Computed values

Within rev-vdW-DF2//r²SCAN+rVV10, the etch step (*O)2SiF2 + CF3(g) → (*O)SiF2• + *OCF3 (CF3• breaking the Si-O back bond, from the O side) on a-SiO2 with F at an areal density of 4.1 × 10¹⁴ cm⁻² (reactant geometry around one Si of the site: r(Si-F) = 1.56, 1.58 Å, r(Si-O) = 1.60, 1.61 Å, the 1.61 Å bond dissociates, in-plane cell area 1.45 nm²) (remark: r2SCAN+rVV10 missed its lab check on barriers; a lower path may exist; one patch of a glass that a learned potential made; one site of one small amorphous model; semilocal DFT tends to lower or remove radicals' barriers; the surface is metastable, as it has a lower form) is found to have an intrinsic activation barrier (referenced to the adsorbed reactants) of 2.18 eV, a transition-state energy minus the sum of the isolated reactant energies of 1.95 eV, a reverse activation barrier of 0.38 eV and a ΔE‡_overall (maximum of Ej − Ei with state j after state i) of 2.18 eV.

Within rev-vdW-DF2//r²SCAN+rVV10, the reaction N-H* + Zr(MeCp)2Me(OMe) → N-Zr(MeCp)2(OMe)* + CH4 (first ligand exchange) on (0001) surface of β-Si3N4 covered with NH2 (6.0 nm⁻²) and NH (6.0 nm⁻²) (simulation box cross-sectional area: 1.50 nm2) (remark: r2SCAN+rVV10 missed its lab check on barriers) is found to have a transition-state energy above the adsorbed reactants of 1.59 eV, an energy of the activated complex with the isolated reactants taken as zero of 0.92 eV, a reverse activation energy relative to the adsorbed products of 2.07 eV and an effective activation barrier E_eff (maximum height of any state above any preceding state, desorption included) of 1.59 eV.